Computed values

With DFT-PBEsol, we obtain for indium gallium selenide (InGaSe<sub>2</sub>) (space group I222, #23) (+1% strain applied along the [010] axis) a longest Ga–X distance (X = first-shell neighbor) of 3.371 Å and a mean ε<sub>trans</sub> of -0.214 %.
Calculations on GaIn<sub>3</sub>TeSe<sub>3</sub> (space group Cm, #8) (+1% strain applied along the [001] axis) with PBE+D3(BJ) yield a longest Ga–X distance (X = first-shell neighbor) of 2.673 Å and a mean ε<sub>trans</sub> of -0.290 %.
Calculations on indium gallium nitride (InGaN<sub>2</sub>) (space group Pmn2<sub>1</sub>, #31) (+2% strain applied along the [010] axis) with DFT-PBE yield a longest Ga–X distance (X = first-shell neighbor) of 2.026 Å and a mean ε<sub>trans</sub> of -0.573 %.
With DFT-PBEsol, we obtain for the Ta-Ni-Cu-Ga compound TaNi<sub>3</sub>Cu<sub>3</sub>Ga (space group Pmmm, #47) a longest Ga–X distance (X = first-shell neighbor) of 2.663 Å.